## amorphous InGaZnO₄ with a low mass density of 5.24 g cm⁻³, O atom (bonded to 2 In, 1 Ga and 1 Zn; 2.67 Å from the defect) at an O vacancy holding one H (charge -1; as H on metal; the missing O was bonded to 1 In, 1 Ga and 1 Zn; nearest metals Ga at 1.8 Å, Zn at 2.1 Å, In at 2.3 Å, Zn at 2.9 Å and Zn at 3.2 Å)
HSE06 on r2SCAN geometries results
remark: such values missed their lab check; a learned potential made the glass; it may ionize in a larger cell; metals trap two of the electrons, and in HSE06 such forms are almost never as stable as charge +1
¹⁷O QCC (C_Q): 4.21 MHz

## bilayer of H-WSTe (S-W-Te from the bottom) on WSe2 sliding from AbA BaB to AbA CbC stacking, sites lettered from the bottom, anions in capitals, strained to a common lattice
DFT (LDA) results
remark: not checked against measurements; the LDA lacks long-range dispersion
interlayer Eb (AbA BaB): 13.17 meV Å⁻²